DFT results

Task: estimate the TASK result for an O vacancy with added NH near the interface of amorphous SiO2 on amorphous InGaZnO4 (3.3 Å into the a-InGaZnO4 from interface 1) (remark: one site in one model; shallow levels aren't counted; the passivant doesn't stay bonded at the defect; includes a wider rearrangement of the stack).
Answer: stable charge state at the VBM of amorphous InGaZnO4 4 e and defect charge state with the Fermi level at the conduction band edge of amorphous InGaZnO4 0.00 e